Simulation summary

triclinic ordered Hf0.75Zr0.25O2 (space group No. 1)
functional: Miller's rule for second-harmonic generation (r2SCAN's χ⁽²⁾, scaled to HSE06's gap)
phase-matched effective d at 1064 nm in the best direction: 2.54 pm/V

Hf3TiO8 (space group I-42m)
functional: Miller's rule for second-harmonic generation (r2SCAN's χ⁽²⁾, scaled to HSE06's gap)
phase-matched effective d at 1064 nm in the best direction: 0.96 pm/V

PrHfSbO6 (space group P312)
functional: Miller's rule for second-harmonic generation (r2SCAN's χ⁽²⁾, scaled to HSE06's gap)
phase-matched effective d at 1064 nm in the best direction: 0.51 pm/V

tetragonal rubidium tetraperoxotantalate (Rb3Ta(O2)4) (space group No. 121)
functional: Miller's rule for second-harmonic generation (r2SCAN's χ⁽²⁾, scaled to HSE06's gap)
phase-matched effective d at 1064 nm in the best direction: 0.00 pm/V